Calculated properties

r²SCAN run on Nb4SnB2P (P-6m2) finished: mean Bader charge (Nb) = 1.26 e, mean Bader charge (Sn) = -0.63 e, mean Bader charge (B) = -1.59 e, mean Bader charge (P) = -1.23 e